Calculated properties

Compound & System & Functional & Remark & Quadrupole coupling constant C_Q of ¹¹⁵In [MHz] & Quadrupolar asymmetry \\
\hline
amorphous InGaZnO4 of low density (4.75 g/cm³) & In atom (bonded to 5 O; 3.57 Å from the defect) at an O vacancy (charge 0; the missing O was bonded to 2 In and 1 Ga; nearest metals Ga at 1.6 Å, In at 1.8 Å, In at 2.4 Å, Ga at 3.4 Å and In at 3.6 Å) & DFT (r2SCAN) & such values missed their lab check, which had only other elements; a learned potential made the glass & 75 & 0.61 \\